{"compound": "Ga3AlN2Sb2", "space_group": "Pmm2", "method": "GGA-PBEsol", "remark": "doubtful: the k-mesh, or the interpolation on it, may be too coarse", "average DOS within approximately ±0.2 eV of the Fermi level [states/eV per atom]": 0.297}
{"compound": "CdPbSe2", "space_group": "P-6m2", "method": "LDA", "average DOS within approximately ±0.2 eV of the Fermi level [states/eV per atom]": 0.274}
{"compound": "delta′-NbN", "space_group": "P63/mmc", "system": "+1% uniaxial strain along [0001]", "method": "r²SCAN", "average DOS within approximately ±0.2 eV of the Fermi level [states/eV per atom]": 0.183, "average band velocity magnitude at E_F [10⁵ m/s]": 4.111, "strain energy E_s [meV/atom]": 1.920, "tension-positive uniaxial stress [GPa]": 5.913}
{"compound": "IrMoO5", "space_group": "Amm2, orthorhombic", "system": "(001) biaxial strain, ε = +0.8%", "method": "r²SCAN", "average DOS within approximately ±0.2 eV of the Fermi level [states/eV per atom]": 0.251}
{"compound": "CoCrS2Br2", "system": "2D form", "method": "PBEsol+U", "average DOS within approximately ±0.2 eV of the Fermi level [states/eV per atom]": 0.283, "spin polarization near E_F [%]": 95.47, "maximum local spin moment [μB]": 3.082}
{"compound": "SrAl2PbO6", "space_group": "P4/mmm, tetragonal", "system": "at the lattice parameters of BaAl2PbO6", "method": "r2SCAN+rVV10", "remark": "doubtful: the average over energy may be far from the value at the Fermi level itself, and can even change the other way", "average DOS within approximately ±0.2 eV of the Fermi level [states/eV per atom]": 0.540}
{"compound": "Sn3Bi2", "space_group": "Pn-3m, cubic", "method": "GGA-PBEsol", "remark": "doubtful: the k-mesh, or the interpolation on it, may be too coarse", "average DOS within approximately ±0.2 eV of the Fermi level [states/eV per atom]": 0.357}
{"compound": "W4TiCN4", "space_group": "P3m1, trigonal", "method": "GGA-PBE", "average DOS within approximately ±0.2 eV of the Fermi level [states/eV per atom]": 0.513}
{"compound": "RuCoPtNi", "space_group": "Pmmm, orthorhombic", "system": "at the lattice parameters of FeCoPtNi", "method": "GGA-PBE", "average DOS within approximately ±0.2 eV of the Fermi level [states/eV per atom]": 1.436, "spin polarization near E_F [%]": -8.54, "maximum local spin moment [μB]": 1.414}
{"compound": "CuSn3O4", "space_group": "P4mm, tetragonal", "method": "GGA-PBEsol", "average DOS within approximately ±0.2 eV of the Fermi level [states/eV per atom]": 0.209}
{"compound": "β-Sn", "system": "(110) biaxial strain, ε = +1%", "method": "r2SCAN+D3(BJ)", "average DOS within approximately ±0.2 eV of the Fermi level [states/eV per atom]": 0.442, "average band velocity magnitude at E_F [10⁵ m/s]": 13.33}
{"compound": "Hf2SSe2Te", "space_group": "P3m1, trigonal", "method": "PBE+D3(BJ)", "average DOS within approximately ±0.2 eV of the Fermi level [states/eV per atom]": 0.196}
{"compound": "Gd2RuMnO6", "space_group": "Fm-3m, cubic", "method": "PBE+U", "remark": "doubtful", "average DOS within approximately ±0.2 eV of the Fermi level [states/eV per atom]": 0.415, "spin polarization near E_F [%]": -6.32}
{"compound": "Mo", "space_group": "Im-3m, cubic", "system": "pressurized to 3 GPa", "method": "rev-vdW-DF2", "average DOS within approximately ±0.2 eV of the Fermi level [states/eV per atom]": 0.635, "average band velocity magnitude at E_F [10⁵ m/s]": 8.076}
{"compound": "ZrN", "space_group": "Fm-3m, cubic", "system": "at the lattice parameters of TiN", "method": "LDA", "average DOS within approximately ±0.2 eV of the Fermi level [states/eV per atom]": 0.251, "average band velocity magnitude at E_F [10⁵ m/s]": 12.44}
{"compound": "TaVN", "space_group": "P4/nmm", "method": "r2SCAN+rVV10", "average DOS within approximately ±0.2 eV of the Fermi level [states/eV per atom]": 0.455}
{"compound": "Hf2Nb2CN3", "space_group": "R-3m, rhombohedral", "method": "optB88-vdW", "average DOS within approximately ±0.2 eV of the Fermi level [states/eV per atom]": 0.343}
{"compound": "MnAuNiIn", "space_group": "F-43m, cubic", "system": "under +1.12% shear between [110] and [001]", "method": "GGA-PBEsol", "average DOS within approximately ±0.2 eV of the Fermi level [states/eV per atom]": 0.570, "average band velocity magnitude at E_F [10⁵ m/s]": 5.762, "spin polarization near E_F [%]": -29.59, "maximum local spin moment [μB]": 3.687, "strain energy E_s [meV/atom]": 0.327, "stress in shear [GPa]": 0.590}
{"compound": "CuGeSb2Te5", "space_group": "P3m1, trigonal", "method": "GGA-PBE", "average DOS within approximately ±0.2 eV of the Fermi level [states/eV per atom]": 0.461}
{"compound": "TiTaRu2", "space_group": "P4/mmm, tetragonal", "system": "(001) plane strained biaxially by +1%, remaining dimensions unchanged", "method": "r²SCAN", "remark": "doubtful: the average over energy may be far from the value at the Fermi level itself, and can even change the other way", "average DOS within approximately ±0.2 eV of the Fermi level [states/eV per atom]": 0.774}
{"compound": "InScAsI", "space_group": "P-6m2", "system": "at 3 GPa", "method": "rev-vdW-DF2", "average DOS within approximately ±0.2 eV of the Fermi level [states/eV per atom]": 0.514}
{"compound": "La3CoBr3", "space_group": "Pm-3m, cubic", "method": "WC", "average DOS within approximately ±0.2 eV of the Fermi level [states/eV per atom]": 1.131}
{"compound": "RuNiAl2", "space_group": "P4/mmm, tetragonal", "system": "ε_[001] = +1.6%, uniaxial", "method": "PW91", "average DOS within approximately ±0.2 eV of the Fermi level [states/eV per atom]": 0.371, "average band velocity magnitude at E_F [10⁵ m/s]": 5.140, "strain energy E_s [meV/atom]": 2.592, "tension-positive uniaxial stress [GPa]": 3.738}
{"compound": "LiZnAuSn", "space_group": "F-43m, cubic", "method": "optB86b-vdW", "average DOS within approximately ±0.2 eV of the Fermi level [states/eV per atom]": 0.258, "average band velocity magnitude at E_F [10⁵ m/s]": 10.34}